First-principles data

With r2SCAN, of the electrons alone, at long wavelengths, we obtain for Au3NbSe4 (space group P-43m) a linear birefringence of 0.000 and an optical index n of 2.849.
With r²SCAN, we obtain for monoclinic Gd1 H6 Os1 (space group P2/c) a calculated VBM–CBM gap of 0.00 eV.
Calculations on tetragonal H4 Na2 Pd1 (space group I4/mmm) with r²SCAN yield an atomic volume of 13.0 Å³ per atom.
Calculations on SnO (space group Pbca) with a calculation of effective masses (r2SCAN on HSE06's structure, without spin-orbit coupling) yield an energy separation between the VBM and the opposite-spin valence band edge of 0.00 eV and an average effective mass of the heavier carrier (r2SCAN) of 0.79 m₀.